{"formula": "Ga2TaTe5", "sg": "P21/m, No. 11", "xc": "r²SCAN+rVV10", "formation energy [eV/atom]": -0.35}
{"formula": "In4WO5", "sg": "P2/c, No. 13", "xc": "r2SCAN meta-GGA", "formation energy [eV/atom]": -1.51}